Calculated properties

According to r2SCAN, Bi3AuNi (P2_1/m) has a ΘD (elastic) of 131.3 K.
At the r2SCAN level, the (110) surface of Sr3Au2Sn (P4/mmm) (8.0 Å film) shows a vacuum work function of 2.74 eV.